First-principles data

tetragonal terbium pyrogermanate
functional: r²SCAN+rVV10
bulk modulus K: 153 GPa

Sr3Sn2Se5 (space group P1)
functional: r²SCAN+rVV10
bulk modulus K: 36 GPa